GGA-PBEsol gives V$_{2}$NbTiN$_{4}$ (P3m1, no. 156) an energy of formation of -1.29 eV per atom.

r²SCAN predicts that SnZrYC (P-6m2, no. 187) (at the lattice parameters of ScZrSnC) has a resistivity from phonons at 300 K (in the basal plane) of 13.29 μΩ cm, a resistivity from phonons at 300 K (along c) of 127.6 μΩ cm, an electron-phonon coupling constant λ of 0.253 and an electrons' mean free path at 300 K of 11.34 nm.